Simulation summary

formula & space group & system & theory & calculated electronic band gap [eV] \\
\hline
C$_2$H$_6$Hg & P2$_1$/c & - & DD-RSH-CAM & 6.91 \\
Cs$_2$NbBr$_4$I$_2$ & I4/mmm & - & PBEsol+DMFT & 0.00 \\
Ca2HfGeO6 & I4/m & - & evGW@r²SCAN & 7.66 \\
HfSi4C4Sn & Cm & -1.5% biaxial strain in the (001) plane & r2SCAN & 0.00 \\
In2Ti2O7 & C2/m & +2% biaxial strain in the (001) plane, other dimensions held & vdW-DF & 2.53 \\
ZnHfO$_3$ & R-3 & at a pressure of 6 GPa & HSE06@PBE & 6.02 \\
NaNCO & R3m & at a pressure of 12 GPa & PBEsol & 4.57 \\
SnGe$_3$C$_6$ & Imm2 & - & AM05 & 0.00 \\